Calculated properties

- Mo in Im-3m, free-standing (110) slab, 2.9 nm thick,, 13 layers of atoms, upper face decorated with ordered fluorine adatoms (7.1 nm⁻²), J ∥ [1-1-1], T = 300 K, decomposed by projected weight in spheres around the atoms: r2SCAN meta-GGA fraction of the ballistic conductance carried by the adsorbed F atoms 0.4 %, relative contribution of atomic layer 1 from the top to the ballistic conductance 9.0 %, relative contribution of atomic layer 2 from the top to the ballistic conductance 6.1 %, relative contribution of atomic layer 3 from the top to the ballistic conductance 6.7 %, relative contribution of atomic layer 4 from the top to the ballistic conductance 6.9 %, relative contribution of atomic layer 5 from the top to the ballistic conductance 7.3 %
- PdSi in Pnma, free-standing (100) slab, 1.12 nm thick,, 16 atomic layers, Si termination top and bottom, bulk-truncated d12(Si–Pd) = 0.97 Å, 300 K, I ∥ [010], site-projected within atomic spheres: r2SCAN meta-GGA layer-resolved ballistic conductance fraction (layer 1 from the top, Si plane) 4.5 %, layer-resolved ballistic conductance fraction (layer 2 from the top, Pd plane) 11.9 %, layer-resolved ballistic conductance fraction (layer 3 from the top, Pd plane) 10.6 %, layer-resolved ballistic conductance fraction (layer 4 from the top, Si plane) 3.8 %, layer-resolved ballistic conductance fraction (layer 5 from the top, Si plane) 3.4 %, layer-resolved ballistic conductance fraction (layer 6 from the top, Pd plane) 6.0 %